Formula, Symmetry, Method, Formation energy [eV/atom]
barium orthotellurate, #148, DFT-r2SCAN, -2.4
SrPdIn, #12, DFT-r2SCAN, -0.7
YZr₅N₆, #12, DFT-r2SCAN, -1.9
BiPdIrO₆, #102, DFT-r2SCAN, -0.8
BaAg₂ZnF₆, #14, DFT-r2SCAN, -2.4
ordered Ba₀.₇₅Sr₀.₂₅In, #123, DFT-r2SCAN, -0.5
ordered ZrGe₀.₂₅Si₀.₇₅, #6, DFT-r2SCAN, -0.9
Fr₂SnO₃, #63, DFT-r2SCAN, -1.7
copper niobate, #2, r²SCAN+U, -2.5
Zr4RhCu, P4/mmm, DFT-r2SCAN, -0.4
Ta4Zn3, P6/mmm, DFT-r2SCAN, -0.1
Mg₂MnPd₈, #12, DFT-r2SCAN, -0.4
CuAg₁₄In, #38, DFT-r2SCAN, 0.0
ordered Cs₀.₅Rb₀.₅K₂Bi, #187, r²SCAN+rVV10, -0.5
PbAl₂Ti₂O₈, #147, DFT-r2SCAN, -2.9
ordered BiOI₀.₂₅Cl₀.₇₅, #99, r²SCAN+rVV10, -1.4